We ran r2SCAN ΔSCF on r2SCAN+rVV10 geometries on a Ru atom (in O3Ru; bonded to 3 O, and to Si and 2 Co of the surface) of reacted RuO4 (split into O3Ru (on Co and Si) and O (on Co and Si)) on CoSi₂(111) (bare, Si-Co-Si termination) (surface coverage 0.91 nm⁻²) (remark: its lab check passed, but had no case like this; its calibration, in a metal, may not carry over; other products may be lower; less sure for a transition metal in a compound) and found that its Ru 3d5/2 core-level binding energy relative to E_F (calibrated against one experimental peak) is 279.99 eV.